## cubic ordered ZnSe$_{0.25}$S$_{0.75}$ [P-43m, no. 215], arsenic on the selenium site, chemically ordered alloy
r²SCAN results
d$_{min}$(As–Zn), q = 0: 2.38 Å
As dopant offset from the lattice site at q = 0: 0.05 Å

## ZnTe [F-43m], As on Zn's site
DD-RSH-CAM results
d$_{min}$(As–Zn), q = -3: 2.40 Å
As dopant offset from the lattice site at q = -3: 1.62 Å

## zincite (zinc oxide), arsenic on the oxygen site
DD-RSH-CAM results
d$_{min}$(As–Zn), q = -1: 2.27 Å
As dopant offset from the lattice site at q = -1: 0.07 Å